Calculated properties

compound  symmetry  functional  result
NiY5Sb2  Pnma, #62  r2SCAN+rVV10  V/N 26 A^3/atom
ScCo2In  Pmma  DFT (r2SCAN)  magnetization M 0.0 μB per atom
AgNO3  R3m, #160  DFT (r2SCAN)  conduction-band density-of-states effective mass 1.2 m_0; effective density of states at the conduction band edge at room temperature 3.2e+19 cm^-3; energy separation between the two lowest conduction bands 3.20 eV; effective mass (holes) 2.5 m_0; density-of-states mass m_d* for holes 6.6 m_0; valence band effective density of states N_v at room temperature 4.3e+20 cm^-3
Sc5MgS6  C2/m, #12  DFT (r2SCAN)  ω_p 3.70 eV; root-mean-square Fermi velocity 4.97 ×10⁵ m/s; λ × ρ_0 19.2 ×10⁻¹⁶ Ω m²; smallest intraband plasma frequency 2.92 eV; highest plasma frequency ω_p in any direction 4.40 eV; ρλ along the most favorable axis 14.2 ×10⁻¹⁶ Ω m²
C14H10Cl2Fe2O4Si  C2/c, #15  r2SCAN+rVV10  formation energy relative to the convex hull 330 meV per atom; cohesive energy 5.17 eV/atom; ρ_calc 1.89 g/cm3
La4Cu6MgS10  P-1  DFT (r2SCAN)  bulk/shear modulus ratio 2.04; longitudinal wave velocity 5.01 km/s; transverse wave speed c_T 2.72 km/s; average sound speed v_avg 3.04 km/s; θ_D 337 K; minimum lattice thermal conductivity 0.81 W/m-K
LaCs3I6  P4_2/m, #84  r2SCAN+rVV10  bulk/shear modulus ratio 1.96; longitudinal wave velocity 2.19 km/s; transverse wave speed c_T 1.21 km/s; average sound speed v_avg 1.34 km/s; θ_D 110 K; minimum lattice thermal conductivity 0.19 W/m-K
RbK2GdV2O8  P-3m1  r2SCAN shifted to the HSE06 gap  long-wavelength index of refraction 1.83; optical dielectric constant 3.36; n(589 nm) 1.87; optical birefringence (λ → ∞) 0.064; double refraction for 589 nm light 0.067; ν_d 29
FePrGe3  I4mm, #107  DFT (r2SCAN)  nearest-neighbour Fe–Ge distance 2.29 angstrom; nearest-neighbour Pr–Ge distance 3.15 angstrom
In2Mg2LaCa  P-3m1, #164  DFT (r2SCAN)  λ at the reflectance dip 650 nm; dip reflectivity R_dip 49 %
LaBi2Cu2O4Te2  I4/mmm  r2SCAN+rVV10  reflectivity at 450 nm 27 %; reflectivity at 550 nm 27 %; reflectivity at 633 nm 25 %; reflectivity at 650 nm 24 %
Mg5NiZn4  P4/mmm  DFT (r2SCAN)  nearest-neighbour Mg–Ni distance 2.66 angstrom; nearest-neighbour Mg–Zn distance 2.77 angstrom